Simulation summary

Crystal & Space group & System & Method & Result \\
\hline
rhombohedral Pb8 S3 Se1 Te4 & R-3m & neutral tellurium vacancy (site 2 of 2), 32-atom cell & GGA-PBEsol & calculated gap between the highest occupied and lowest unoccupied levels 0.000 eV \\
trigonal Pb2 S3 Se3 Sn4 & P-3m1 & arsenic replacing selenium (next to 6 Sn), 1 in 9 & GGA-PBEsol & calculated gap between the highest occupied and lowest unoccupied levels 0.000 eV \\
rhombohedral Sb2 Sn1 Te4 & R-3m & - & optB88-vdW & calculated gap between the highest occupied and lowest unoccupied levels 0.196 eV \\
alpha-WO3 & P4/nmm & silicon replacing tungsten, 1 in 8 & sX-LDA & calculated gap between the highest occupied and lowest unoccupied levels 1.065 eV; net magnetic moment of the simulation cell (spin only) 2 μB; maximum site-projected spin moment 1.483 μB \\
NaHgF3 & R3c & neutral Na vacancy, 40-atom cell & HSE & calculated gap between the highest occupied and lowest unoccupied levels 0.000 eV \\
trigonal Al1 As4 In3 & P3m1 & - & optB86b-vdW & calculated gap between the highest occupied and lowest unoccupied levels 0.000 eV \\
rhombohedral Bi1 Hf2 Na1 O6 & R3 & phosphorus replacing oxygen (2-fold site), 1 in 18 & HLE16 & calculated gap between the highest occupied and lowest unoccupied levels 0.769 eV \\
monoclinic Bi5 Sb7 & Cm & - & HSE & calculated gap between the highest occupied and lowest unoccupied levels 0.042 eV \\
WAlO4 & C2/m & As substituting for O (site 3 of 3), 1 in 24 & GGA-PBEsol & calculated gap between the highest occupied and lowest unoccupied levels 0.000 eV \\
monoclinic Al2 Nb1 O8 Ta1 & Cm & nitrogen replacing oxygen (site 8 of 8), 12.5% N & LAK & calculated gap between the highest occupied and lowest unoccupied levels 1.649 eV \\
tetragonal Mg1 N8 Sc6 Sn1 & P-42m & carbon replacing nitrogen (next to 1 Mg and 3 Sc), 1 in 16 & GGA-PBEsol & calculated gap between the highest occupied and lowest unoccupied levels 0.131 eV \\
orthorhombic O3 Si1 Zn1 & Ibam & copper replacing zinc, 1 in 8 & DD-RSH-CAM & calculated gap between the highest occupied and lowest unoccupied levels 8.621 eV; net magnetic moment of the simulation cell (spin only) 1 μB; maximum site-projected spin moment 0.913 μB \\